[MACE-MPA-0 (machine-learned potential)] C1 N1 Ti2 in R-3m, B replacing C (B_C), 1 in every 7 substituted: substitution energy = 1.12 eV
[PBE] Al2 As3 In3 P2 in Cm, Pb replacing In (Pb_In) (next to 1 As and 3 P), 1 in every 9 substituted: substitution energy = 1.34 eV
[PET-MAD-S 1.6 (machine-learned potential)] Ta2NbC2Si in I4mm, Hf substituting for Nb, 1 in 5: substitution energy = -0.29 eV
[PBE] rock-salt TiC in Fm-3m, Hf substituting for Ti, 1 in 16: substitution energy = 0.24 eV